LAK on r2SCAN geometries gives a Zn atom (bonded to 4 O; 3.17 Å from the defect) at an O vacancy holding one H (charge -1; as H on metal; the missing O was bonded to 1 In, 1 Ga and 1 Zn; nearest metals In at 1.5 Å, Ga at 1.7 Å, Zn at 1.9 Å, Zn at 3.4 Å and Zn at 3.4 Å) in low-density amorphous InGaZnO4 (5.24 g/cm³) (remark: such values missed their lab check; a learned potential made the glass; metals trap two of the electrons, and in HSE06 such forms are almost never as stable as charge +1) a C_Q (e²qQ/h) of ⁶⁷Zn of -12.8 MHz.